DFT results

PBEsol run on lattice diffusion of Ti in fcc Cu (remark: the same calculation in r2SCAN missed its lab check) finished: relative energy of substitutional Ti, referenced to the most stable Ti state there = 0.00 eV, E(Ti_Cu + V_Cu pair) − E(most stable Ti state there) = 1.23 eV
rev-vdW-DF2 run on Ti diffusion along the coincidence interface of Ru(0001) with two sheets of graphene, 13:16 interface supercell, layers twisted by 13.9°, graphene lattice strained -1% and -1% (remark: the same calculation in r2SCAN missed its lab check; an idealized interface) finished: relative energy of substitutional Ti, referenced to the most stable Ti state there = 0.00 eV, E(Ti_Ru + V_Ru pair) − E(most stable Ti state there) = 1.06 eV
RPBE run on Ti diffusion along the Σ5 (001) twist grain boundary in bcc Mo (remark: the same calculation in r2SCAN missed its lab check) finished: relative energy of substitutional Ti, referenced to the most stable Ti state there = 0.00 eV, E(Ti_Mo + V_Mo pair) − E(most stable Ti state there) = 1.25 eV, relative energy of the Ti interstitial or interstitialcy, referenced to the most stable Ti state there = 1.84 eV